DFT results

With PET-OMat-S (machine-learned potential), we obtain for a neutral P-on-Ga antisite in GaAlP2 [P2/m] (48-atom cell, from the pure elements) a defect formation energy of 1.63 eV.
Calculations on a (100)-oriented TaIrO4 surface [C2/m, no. 12] (film 11.9 angstroms in thickness) with DFT (PBEsol) yield an E_vac − E_VBM of 6.27 eV.
With PET-OMAD-S (machine-learned potential), we obtain for YPd2Si [P63/mmc, no. 194] an average volume per atom of 17.6 Å^3/atom.
Calculations on an atomically thin sheet of ScTaO4 [P2/m, no. 10] (2-layer) with rVV10 yield a cleavage energy of 0.35 J/m².
With HSE06 hybrid DFT, we obtain for the (10-10) surface of Sc6IrSb2 [P-62m] (19.8 Å film) a work function of 3.14 eV.
Calculations on a (110)-oriented Y5Pd4In surface [P4/mmm, no. 123] (film 9.9 angstroms in thickness) with DFT (PBEsol) yield a work function of 3.29 eV.
Calculations on Cd3HgSe4 [Cm, no. 8] with PET-OMAD-S (machine-learned potential) yield an average volume per atom of 28.3 Å^3/atom.
Calculations on a (001) slab of La2Ni3Si2 (thickness ≈ 12 Å, indices referred to the ordered cell, Pd substituted for the outermost Ni) with DFT (PBEsol) yield a calculated bandgap of 0.00 eV.